{"compound": "tetragonal W2MoN3", "space_group": "P4/mmm", "method": "r²SCAN", "density [g/cm³]": 12.20, "energy above competing phases [meV/atom]": 34, "cohesive energy [eV/atom]": 6.46, "states at Fermi level [per eV per atom]": 0.29}
{"compound": "(01-15)-oriented rhombohedral Na2HgSn2F12 surface", "space_group": "R-3", "method": "r2SCAN+rVV10", "surface energy [J/m2]": 0.47}
{"compound": "LiNi8Si8Te8", "space_group": "R-3m", "method": "r²SCAN", "bulk modulus [GPa]": 46}
{"compound": "monoclinic Na2PbS2", "space_group": "C2/c", "method": "HSE06", "calculated least direct gap [eV]": 2.84, "calculated band gap with spin-orbit coupling [eV]": 2.29}